DFT results

ordered Ga0.5Al1.5Te3 (Pm); r2SCAN meta-GGA; density: 4.66 g/cm³; energy above competing phases: 16 meV/atom; cohesive energy: 3.23 eV/atom
BaAg2GeS4 (I222); r2SCAN meta-GGA; bulk modulus: 42 GPa
NbC (P6_3/mmc); r2SCAN meta-GGA; formation energy: -0.57 eV per atom; vs measured: NbC (Fm-3m): formation enthalpy -33.2 kcal/mol (298 K)
ScTaO4 (P2_1/c); an optimally tuned hybrid with spin-orbit coupling; computed band gap: 4.78 eV
InGaSe2S (Cmc2_1); rev-vdW-DF2; formation energy: -0.57 eV per atom
NiGe2SiO7 (P1); r2SCAN+U; bulk modulus: 166 GPa
ErWB4 (Pbam), temperature: 300; r2SCAN meta-GGA; lattice thermal conductivity in its best direction at 300 K by the Boltzmann equation in r2SCAN: 41.47 W/(m K); mean lattice thermal conductivity with one isotope of each element at 300 K by the Boltzmann equation in r2SCAN: 39.65 W/(m K); share of the heat-carrying phonons' scattering that is by four-phonon collisions at 300 K by the Boltzmann equation in r2SCAN: 2.5 %; free path beyond which half of the heat is carried at 300 K by the Boltzmann equation in r2SCAN: 252.7 nm; lattice thermal conductivity along a at 300 K by the Boltzmann equation in r2SCAN: 35.44 W/(m K); lattice thermal conductivity along b at 300 K by the Boltzmann equation in r2SCAN: 31.10 W/(m K)
Li4Ag2Te3 (P-3m1); r2SCAN+D4; formation energy: -0.80 eV per atom